Simulation summary

With r²SCAN+rVV10, we obtain for an ultrathin sheet of tetragonal GeO [P4/nmm] (2-layer) an E_vac − E_VBM of 5.20 eV. With DFT-PBE, we obtain for the (11-20) facet of rhombohedral In5NP2As2 [R3m] (6.2 Å slab) an E_vac − E_VBM of 4.93 eV.